Cd2Zn4S5Te in P3 by r²SCAN -> volume 22.7 Å³/atom